Simulation summary

Sn2GeMgO4, sheet, +0.8% uniaxial strain along a shortest lattice vector by GGA-PBEsol (remark: doubtful) => electron affinity 2.12 eV
As2S3, sheet by GGA-PBEsol => electron affinity 4.69 eV
SnSb2Te4, isolated sheet, in-plane strain: -1.5%, biaxial by LDA => electron affinity 4.00 eV
WMoSe4, sheet, +3% biaxial strain in its plane by HSE06@PBE => electron affinity 3.62 eV
ordered SnS1.8Se0.2, isolated sheet, in-plane strain: +3%, biaxial by GGA-PBEsol (remark: doubtful) => electron affinity 5.39 eV
ZnAl2S4, sheet by GGA-PBEsol => electron affinity 3.63 eV
TiZr2S6, sheet, -2.4% uniaxial strain in its plane, at right angles to a shortest lattice vector by GGA-PBE => electron affinity 5.54 eV
tungsten sulfide WS2, isolated sheet by PBE0@PBE => electron affinity 3.33 eV
ordered In0.5Ga0.5S, isolated sheet by PBE+D3(BJ) (remark: doubtful) => electron affinity 4.45 eV
indium selenide InSe, isolated sheet, in-plane strain: +0.75%, biaxial by PBE+D3(BJ)+SOC => electron affinity 4.65 eV
Hf3TiSSe7, sheet, +4% biaxial strain in its plane by LDA => electron affinity 5.59 eV
ZrSeTe, isolated sheet by LDA => electron affinity 5.62 eV